NiPt<sub>2</sub>Fe (C2/m)
functional: DFT-r2SCAN
bulk elastic modulus: 231 GPa

ZrCo<sub>2</sub>Ge<sub>2</sub> (Fmmm)
functional: DFT-r2SCAN
bulk elastic modulus: 176 GPa